Computed values

When Cu2GaAlO4 (P-3m1) is calculated with r2SCAN, the hole effective mass in the ab plane is 2.4 m_e and the hole effective mass along the c axis is 10 m_e.

We ran r2SCAN on monoclinic Sr2InSbO6 (C2/m, no. 12) and found that its hole effective mass along the b axis is 1.5 m_e, its hole effective mass at 2 degrees from the crystallographic c direction is 1.9 m_e and its hole effective mass at 2 degrees from the direction perpendicular to the bc plane is 3.2 m_e.

When K4AuBrCl2 (P2/m) is calculated with r²SCAN+rVV10, the hole effective mass along the b axis is 0.77 m_e and the hole effective mass m_h* at 4° from [100] is 7.9 m_e.

We ran r²SCAN+rVV10 on monoclinic NaTl2US4 (sodium thallium uranium sulfide) (P2/m, no. 10) and found that its hole effective mass at 4° from the normal to the ab plane is 0.47 m_e, its hole effective mass along the b axis is 1.8 m_e and its hole effective mass m_h* at 4° from [100] is 4.5 m_e.